Simulation summary

diamond cubic Si [Fd$\bar{3}$m], Al substitutional, -1 charge state, T$_{d}$ symmetry | RPBE at r2SCAN's lattice | average distance between the defect Al and its 4 neighbouring Si atoms in a supercell of 64 lattice sites sampled at a single k-point 2.409 Å